- NiAl<sub>3</sub> in Cmcm, (112) surface, nonmagnetic calculation: r²SCAN E<sub>surf</sub> 1.4 J m-2
- RbSi<sub>3</sub>BP<sub>4</sub> in P2<sub>1</sub>/m: vdW-DF-cx volume per atom 22 Å^3/atom
- Ca<sub>5</sub>Tc<sub>6</sub>O<sub>24</sub> in C2: HSE formation energy -1.9 eV atom⁻¹
- BiWSbO<sub>6</sub> in C2: r²SCAN calculated band gap E<sub>g</sub> 2.4 eV
- Cs2Li2Ni3Mn2O6(AsO4)2 in P-1: r²SCAN+U+rVV10 volume per atom 13 Å^3/atom
- Li<sub>2</sub>ZnSnSe<sub>4</sub> in I-4: r²SCAN+rVV10 compression modulus 38 GPa
- TiSiSe in P4/nmm: r²SCAN+rVV10 volume per atom 16 Å^3/atom
- NaLi2Ti4Ga5 in P4/nmm: r²SCAN+rVV10 mean surface energy of the equilibrium morphology 0.49 J m-2, area fraction of the dominant facet family in the Wulff shape 74 %, flatness of the equilibrium crystal shape 5.56, particle elongation (Gibbs–Wulff construction) 1, sphericity of the Wulff shape 0.59, formation energy of a 5 nm nanoparticle -0.298 eV atom⁻¹
- CsBa<sub>2</sub>AlO<sub>4</sub> in P2<sub>1</sub>3: r²SCAN volume per atom 19 Å^3/atom
- Ac2GaAlO6 in Fm-3m, V on Ga's site: r²SCAN, against HSE06's band edges donor ionization energy ΔE<sub>D</sub> from the conduction band edge 2.56 eV, acceptor charge transition level referenced to the VBM 4.24 eV, trap depth of the deepest defect level, relative to the nearest band edge 2.56 eV
- Si<sub>3</sub>(BO<sub>3</sub>)<sub>4</sub> in I-43d: HSE calculated band gap E<sub>g</sub> 8.0 eV
- Ni<sub>4</sub>GeSi<sub>3</sub> in P2<sub>1</sub>/m: r²SCAN compression modulus 172 GPa
- V3Ru8Al3Sn2 in Pm-3m: r²SCAN+rVV10 volume per atom 14 Å^3/atom
- Mn2Al2Ge in P4/nmm: r²SCAN formation energy -0.2 eV atom⁻¹
- Ni<sub>4</sub>Si in I4/m: r²SCAN formation energy -0.3 eV atom⁻¹
- Ba<sub>3</sub>NiO<sub>5</sub> in I4/mcm: r²SCAN formation energy -2.2 eV atom⁻¹
- Ge7SbO15F in P1: HSE calculated direct gap E<sub>g</sub>^dir 4.74 eV, volumetric mass density 3.56 g cm⁻³, energy relative to the most stable decomposition products 47 meV/atom
- NaTaN<sub>2</sub> in Fd-3m: r²SCAN volume per atom 11 Å^3/atom
- Mg<sub>2</sub>ZrN<sub>2</sub> in P-3m1, neutral vacancy on the Mg sublattice (V<sub>Mg</sub>), Mg-rich chemical potentials: r²SCAN+rVV10 defect formation enthalpy ΔH<sub>f</sub> 1.4 eV
- Cu<sub>6</sub>MnHfSb<sub>6</sub>F<sub>42</sub> in R-3: r²SCANh calculated band gap E<sub>g</sub> 0.8 eV
- MgSnN2 in P-4m2: r²SCAN+rVV10 net spin moment 0.0 μ_B/atom
- Dy<sub>3</sub>Sc<sub>2</sub>Ga<sub>3</sub>O<sub>12</sub> in P1: r²SCAN compression modulus 197 GPa
- TaI<sub>3</sub>Br in C2/m, (20-1) surface: r²SCAN E<sub>surf</sub> 0.0 J m-2
- SrB2C2 in I4/mcm, (102) surface: r²SCAN E<sub>surf</sub> 1.2 J m-2